Simulation summary

formula  case  theory  remark  result
a-Ga-Zn-O (cation ratio Ga:Zn = 2:1)  O atom (of a hydroxyl; neighbours Zn at 1.95 Å (which has 4 O), Zn at 2.04 Å (2 O), Zn at 2.08 Å (5 O); H at 0.995 Å; 0.99 Å from the defect) at interstitial H (charge -1; as a hydroxyl; nearest metals Zn at 2.4 Å, Zn at 2.5 Å, Zn at 2.6 Å, Zn at 2.8 Å and Ga at 2.8 Å)  LAK ΔSCF on r2SCAN geometries  a learned potential made the glass; metals trap two of the electrons, and in HSE06 such forms are almost never as stable as charge +1; includes a lasting rearrangement of the glass; without the cell's charged background, about 0.2 eV higher per unit of positive charge  ΔEB(O 1s) with respect to the pristine-film O average 0.76 eV
the Σ55 (756)[11-2] symmetric tilt grain boundary in bcc Ta  -  DFT-r2SCAN  -  r_void,max (void center to nearest nucleus) 2.24 Å